Computed values

| formula | space group | system | functional | remark | result |
|---|---|---|---|---|---|
| orthorhombic IrCo2Si6 | Immm | - | r²SCAN | - | density of states N(E) averaged over approximately EF ± 0.2 eV 0.310 states/eV per atom |
| cubic Li3BIn | Pm-3m | - | GGA-PBE | doubtful | density of states N(E) averaged over approximately EF ± 0.2 eV 0.540 states/eV per atom |
| orthorhombic Ag6AlBi | Pmm2 | +1.5% uniaxial strain along [010] | PBE+D3(BJ) | - | density of states N(E) averaged over approximately EF ± 0.2 eV 0.290 states/eV per atom |
| MnCoNi6 | C2/m | +1% biaxial strain in the (001) plane | GGA-PBEsol | - | density of states N(E) averaged over approximately EF ± 0.2 eV 1.326 states/eV per atom; near-EF spin polarization -64.85 %; maximum local spin moment 3.141 Bohr magnetons |
| zinc blende NbN | F-43m | - | r²SCAN+rVV10 | - | density of states N(E) averaged over approximately EF ± 0.2 eV 0.624 states/eV per atom; ⟨vF⟩ 4.068 10⁵ m/s |
| orthorhombic Si4CGe3 | Amm2 | -1.5% uniaxial strain along [100] | GGA-PBE | - | density of states N(E) averaged over approximately EF ± 0.2 eV 0.111 states/eV per atom |
| monoclinic CrFeCo2N4 | Cm | -1.5% biaxial strain in the (001) plane | LDA | - | density of states N(E) averaged over approximately EF ± 0.2 eV 0.722 states/eV per atom |
| Zr2TaC3 | I4/mmm | - | WC | - | density of states N(E) averaged over approximately EF ± 0.2 eV 0.244 states/eV per atom |